DFT results

Q: What does DFT (r2SCAN) give for hexagonal Hf4C3Sb in P63/mmc, hexagonal (remark: doubtful)?
A: The density of states within about 0.4 eV of the Fermi energy is 0.326 states/eV per atom.

Q: What does OFR2 give for a neutral Pd-on-Zr antisite (PdZr) in orthorhombic ZrPdSb in Pnma, orthorhombic (24-atom cell)?
A: The density of states within about 0.4 eV of the Fermi energy is 0.469 states/eV per atom.

Q: What does r²SCAN+D3(BJ) give for a neutral As vacancy (VAs) (site 1 of 5) in rhombohedral As10Te3 in R-3m, rhombohedral (52-atom cell)?
A: The density of states within about 0.4 eV of the Fermi energy is 0.202 states/eV per atom.

Q: What does DFT (PBEsol) give for a neutral S vacancy (VS) (site 4 of 5) in a sheet of NbW2S5Te (27-atom cell)?
A: The density of states within about 0.4 eV of the Fermi energy is 0.332 states/eV per atom.

Q: What does DFT (r2SCAN) give for neutral interstitial O (O(i)) in monoclinic NbWCN in Cm, monoclinic (24-atom cell)?
A: The density of states within about 0.4 eV of the Fermi energy is 0.193 states/eV per atom.

Q: What does hybrid DFT (HSE06) give for Ag at a substitutional site (AgRu) in hexagonal close-packed ruthenium (4.17% Ag)?
A: The density of states within about 0.4 eV of the Fermi energy is 0.682 states/eV per atom.

Task: estimate the r²SCAN+SOC result for tetragonal Ta2Ge in I4/mcm, tetragonal.
Answer: density of states within about 0.4 eV of the Fermi energy 0.496 states/eV per atom

Q: What does r²SCAN+D3(BJ)-ATM give for substitutional Br on the S site (BrS) (site 2 of 3) in monoclinic PdNb2S6 in C2/m, monoclinic (1 in 18)?
A: The density of states within about 0.4 eV of the Fermi energy is 0.169 states/eV per atom.

Task: estimate the DFT (r2SCAN) result for orthorhombic Co2AuSn in Pmmm, orthorhombic (under +1% of biaxial strain in the (100) plane ({110} on the underlying tetragonal axes)).
Answer: density of states within about 0.4 eV of the Fermi energy 0.810 states/eV per atom, DOS spin polarization near E_F -54.40 % and max. atomic spin moment m_s 1.589 μ_B

Task: estimate the DFT (PBEsol) result for a neutral Ge vacancy (site 1 of 5) in Zr4AlGe7 in C2 (48-atom cell) (remark: doubtful: it relaxed to a cell whose proportions differ from the given one's by over 8%).
Answer: density of states within about 0.4 eV of the Fermi energy 0.302 states/eV per atom

Q: What does DFT (PBEsol) give for a neutral C interstitial in Cu6ZnAl in P-6m2 (24-atom cell)?
A: The density of states within about 0.4 eV of the Fermi energy is 0.279 states/eV per atom.

Q: What does hybrid DFT (HSE06) give for tetragonal Ti2PdIn in P4/mmm, tetragonal?
A: The density of states within about 0.4 eV of the Fermi energy is 0.869 states/eV per atom.

Q: What does DFT (LDA) give for hexagonal Mg3Hf3Zr in P63/m, hexagonal?
A: The density of states within about 0.4 eV of the Fermi energy is 0.870 states/eV per atom.

Task: estimate the DFT (LDA) result for Ag7Cu2 in C2/m.
Answer: density of states within about 0.4 eV of the Fermi energy 0.283 states/eV per atom

Q: What does DFT (PBEsol) give for substitutional Lu on the La site (LuLa) in tetragonal LaTi2Rh2 in I4/mmm, tetragonal (1 in 5)?
A: The density of states within about 0.4 eV of the Fermi energy is 0.893 states/eV per atom.

Q: What does DFT (r2SCAN) give for substitutional Sn on the Pb site (SnPb) in rhombohedral PbRu2TiO6 in R3, rhombohedral (1 in 4)?
A: The density of states within about 0.4 eV of the Fermi energy is 0.358 states/eV per atom, the DOS spin polarization near E_F is -58.88 %, the total magnetic moment per cell is 6 μ_B and the max. atomic spin moment m_s is 0.832 μ_B.

Task: estimate the DFT (r2SCAN) result for Ti4Ni3 in R-3.
Answer: density of states within about 0.4 eV of the Fermi energy 1.198 states/eV per atom

Q: What does DFT (PBEsol) give for a neutral Sr-on-Ca antisite (SrCa) (site 3 of 3) in monoclinic SrCa5Ag6 in P2/m, monoclinic (24-atom cell)?
A: The density of states within about 0.4 eV of the Fermi energy is 0.674 states/eV per atom.

Q: What does hybrid DFT (HSE06) give for a neutral K vacancy (VK) in rhombohedral KCd4As3 in R-3m, rhombohedral (32-atom cell)?
A: The density of states within about 0.4 eV of the Fermi energy is 0.189 states/eV per atom.

Q: What does optPBE-vdW give for substitutional Fe on the Rh site (FeRh) (10-fold site) in hexagonal YRh4Ga6 in P-6m2, hexagonal (1 in 12)?
A: The density of states within about 0.4 eV of the Fermi energy is 0.458 states/eV per atom.

Q: What does DFT (r2SCAN) give for hexagonal Fe (iron) in P6/mmm, hexagonal?
A: The density of states within about 0.4 eV of the Fermi energy is 0.867 states/eV per atom, the DOS spin polarization near E_F is -55.56 % and the max. atomic spin moment m_s is 2.707 μ_B.
Experiment gives Fe (γ (fcc)) an ordered moment of 0.7 μB (for Fe, precipitates in fcc copper, 1.5-4.6 K, neutron diffraction).

Task: estimate the DFT (PBEsol) result for Ru substituting for In in φ-AgIn2 in I4/mcm (6.25% Ru).
Answer: density of states within about 0.4 eV of the Fermi energy 0.436 states/eV per atom

Q: What does mBEEF give for Pb substituting for Sn (site 1 of 2) in La8Sn5P in I-4 (1 in 10)?
A: The density of states within about 0.4 eV of the Fermi energy is 0.694 states/eV per atom.

Task: estimate the DFT (PBEsol) result for trigonal LaGa2SiGe in P3m1, trigonal.
Answer: density of states within about 0.4 eV of the Fermi energy 0.363 states/eV per atom and LaGa2Ge2–LaGa2Si2 mixing energy (P-3m1 endmembers as reference) -0.473 meV per atom